Calculations on Zn2PN3 in Cmc21 with HSE06 yield a complexity factor of the electrons in HSE06 of 1, an electron mass in HSE06, in the lightest direction of 0.32 mₑ, an electron mass in HSE06, in the heaviest direction of 0.39 mₑ, a least vertical distance from the electrons' band to the next, near its edge, in HSE06 of 1.89 eV, an assured complexity factor of the electrons in HSE06 of 1 and an assured density-of-states mass of the electrons in HSE06 of 0.34 mₑ.